DFT results

Formula & Space group & Method & Remark & Highest optical phonon frequency at Γ [cm^-1] \\
\hline
La₄N₂S₂Se & C2/m & PET-OMat-S (machine-learned potential) & without LO-TO splitting & 540 \\
Cd₂GeSe₄ & I-42m & MACE-MPA-0 (machine-learned potential) & without LO-TO splitting & 242 \\
silver(II) fluoride & P2₁/c & PBEsol & without LO-TO splitting & 467 \\
B₄P₃N & Imm2 & LDA & without LO-TO splitting & 1222 \\